Computed values

According to r2SCAN, LaNiAuGa [R3m] has a wavenumber of the lowest-lying optical phonon at the Brillouin zone centre (negative if imaginary) of 87.73 1/cm.

At the PBEsol level, Ta2MoVC4 [Pmm2] shows a wavenumber of the lowest-lying optical phonon at the Brillouin zone centre (negative if imaginary) of 115.5 1/cm, an EPC constant λ of 1.089 and a mean free path of electrons at 300 K of 1.593 nm.

At the HSE03 level, Sr3InO [Pm-3m] (+2% equibiaxial strain in (001), other strain components zero) shows a wavenumber of the lowest-lying optical phonon at the Brillouin zone centre (negative if imaginary) of 72.65 1/cm.

According to PBEsol, YAgGe2S4 [P2/m] has a wavenumber of the lowest-lying optical phonon at the Brillouin zone centre (negative if imaginary) of -33.78 1/cm.

According to r2SCAN+D3(BJ), ZnAsS3 [C2/m] (+1.5% equibiaxial strain in (001)) has a wavenumber of the lowest-lying optical phonon at the Brillouin zone centre (negative if imaginary) of 49.01 1/cm.

At the PET-OMat-S+D3(BJ) (machine-learned potential) level, BeCd6SeTe6 [R3m] shows a wavenumber of the lowest-lying optical phonon at the Brillouin zone centre (negative if imaginary) of 15.21 1/cm.

According to PBEsol, TaWMo2N4 [Pmm2] has a wavenumber of the lowest-lying optical phonon at the Brillouin zone centre (negative if imaginary) of 127.4 1/cm, an EPC constant λ of 0.920 and a mean free path of electrons at 300 K of 3.178 nm.

According to HISS, Au2AgZn [P4/mmm] (pressure: 6 GPa) has a wavenumber of the lowest-lying optical phonon at the Brillouin zone centre (negative if imaginary) of 75.80 1/cm.